Task: estimate the r2SCAN+rVV10 result for Li2Tl2GeTe4 in Fmm2.
Answer: volume per atom 29.0 Å3/atom

Task: estimate the r2SCAN+rVV10 result for PdIn2 in Fm-3m.
Answer: density ρ 8.67 g/cm^3, E_compound − E_competing phases 19 meV atom⁻¹, atomization energy per atom 3.72 eV/atom and DOS(EF) 0.36 per eV per atom

Task: estimate the r2SCANh result for Zn15NiO16 in Cm (remark: the magnetic order is undecided).
Answer: magnetic moment 0.06 μ_B/atom

Task: estimate the r2SCAN+rVV10 result for Ti2WIn in Fm-3m.
Answer: K0 163 GPa